Computed values

* fcc nickel: DFT-PBEsol Debye characteristic temperature from elastic data 516.1 K; vs measured: Debye temperature 375 K (coarse-grained)
* rhombohedral Ga$_5$AlN$_3$Sb$_3$ (space group R3, No. 146): DFT-PBEsol theoretical density 5.816 g cm⁻³, average nearest-neighbor distance 2.136 Å, a 6.216 Å, c 20.04 Å, average N-site bond length (4 nearest neighbors) 2.069 Å
* CsRbSn2Cl6 (space group P4/mmm): DFT-PBEsol average electron effective mass 0.13 m₀
* TiBiSc2O6 (space group R3, #146): LAK maximum site-projected spin moment 0.366 Bohr magnetons
* monoclinic Li$_2$Zn$_2$GaSb (space group Pm, No. 6): SevenNet-l3i5 (machine-learned potential) Hill-averaged shear modulus G$_H$ 12.33 GPa, Young's modulus E in the Hill approximation 33.41 GPa
* GaTaGe2 (space group P63mc, #186): DFT (LDA) (remark: doubtful) density of states within about 0.2 eV of the Fermi energy 0.301 states/eV per atom
* AlB5N6 (space group R32), +1% biaxial strain in the (0001) plane: LAK calculated minimum vertical band gap 4.461 eV
* YAl3N4 (space group Cm): DFT (LDA) calculated minimum vertical band gap 3.008 eV
* trigonal CdZn$_2$O$_3$ (space group P3m1, No. 156), -1% biaxial strain parallel to (0001): DFT-PBE a 3.339 Å, c 16.85 Å, theoretical density 5.943 g cm⁻³, average nearest-neighbor distance 2.017 Å, minimum first-shell distance around Cd 2.166 Å, distance from Cd to its farthest first-shell neighbor 2.220 Å
* rhombohedral ordered Si$_{0.5}$Ge$_{0.25}$Sn$_{0.25}$ (space group R3m, No. 160): DFT-PBEsol (remark: without LO-TO splitting) highest phonon wavenumber at q = 0 (without LO–TO splitting) 383 cm^-1
* AgC12 (space group P6/mmm): DFT (LDA) density of states within about 0.4 eV of the Fermi energy 0.093 states/eV per atom
* monoclinic BeCd$_4$Zn$_3$Te$_8$ (space group Pm, No. 6): PBE+D3 calculated minimum vertical band gap 1.158 eV
* rhombohedral MoTeSe (space group R3m, No. 160), +2% biaxial strain parallel to (0001): GW (G₀W₀@PBE) calculated band gap 0.79 eV
* orthorhombic AgLiTa$_2$S$_6$ (space group Cmmm, No. 65), P = 1.5 GPa: DFT-r2SCAN density of states within about 0.2 eV of the Fermi energy 0.160 states/eV per atom
* Sn5GePb4 (space group Imm2): PET-MAD-S 1.6 (machine-learned potential) Hill-averaged shear modulus G$_H$ 16.33 GPa, Young's modulus E in the Hill approximation 42.94 GPa, Hill-averaged Poisson ratio 0.315, polycrystalline longitudinal elastic wave velocity v$_l$ 2.983 km s⁻¹, aggregate shear-wave velocity V$_S$ 1.551 km s⁻¹, Debye characteristic temperature from elastic data 155.7 K
* monoclinic GaAlBN$_3$ (space group Cm, No. 8), P = 4 GPa: DFT (LDA) average electron effective mass 0.61 m₀